DFT results

NaAlSbH (R-3m) was studied in DFT (r2SCAN), where its electron effective mass equals 0.29 electron masses. Within hybrid DFT (HSE06), CsZnVCl6 (C2) is found to have a sizes of the largest moments within atomic spheres (V) of 1.75 μB.